First-principles data

[r2SCAN] tetragonal tungsten disilicide in I4/mmm, Fe hopping between interstitial positions (remark: not checked against measurements; may not be converged with the cell's size; a lower path may be missing): solution energy at the highest saddle point, relative to bulk Fe = 6.95 eV
[optB86b-vdW on r2SCAN geometries] tetragonal tantalum in P4₂/mnm, Ag hopping between interstitial positions (remark: not checked against measurements; a lower path may be missing): solution energy at the highest saddle point, relative to bulk Ag = 5.15 eV
[r2SCAN] hexagonal hafnium diboride in P6/mmm, Pt hopping between interstitial positions (remark: not checked against measurements; may not be converged with the cell's size): solution energy at the highest saddle point, relative to bulk Pt = 12.79 eV
[optB86b-vdW on r2SCAN geometries] TiB2 in P6/mmm, Au migration by the interstitial mechanism (remark: not checked against measurements; may not be converged with the cell's size): solution energy at the highest saddle point, relative to bulk Au = 13.91 eV